{"formula": "diamond-cubic Ge", "sg": "Fd-3m", "case": "(001) surface, 13.0 Å film, hydrogen-capped", "xc": "DFT (PBEsol)", "calculated lowest direct bandgap [eV]": 0.650}
{"formula": "orthorhombic PdAuSn8", "sg": "C222", "case": "(010) facet, t_film = 17.4 Å", "xc": "DFT (PBE)", "remark": "doubtful", "DOS within ~0.2 eV of EF [states/eV per atom]": 0.481}